Calculated properties

1. cristobalite-type BAsO4, negative charge carriers (e⁻): r2SCAN+SOC Seebeck coefficient at 300 K and a carrier concentration of 1e+18 cm⁻³ -438 uV/K, Seebeck coefficient at 300 K and a carrier concentration of 1e+19 cm⁻³ -245 uV/K, Seebeck coefficient at 300 K and a carrier concentration of 1e+20 cm⁻³ -88 uV/K, Seebeck coefficient at 300 K and a carrier concentration of 1e+21 cm⁻³ -22 uV/K
2. rhombohedral Sr3Bi2 in R-3, holes in the valence band: HSE06+SOC Seebeck coefficient at 300 K and a carrier concentration of 1e+18 cm⁻³ 374 uV/K, Seebeck coefficient at 300 K and a carrier concentration of 1e+19 cm⁻³ 186 uV/K, Seebeck coefficient at 300 K and a carrier concentration of 1e+20 cm⁻³ 45 uV/K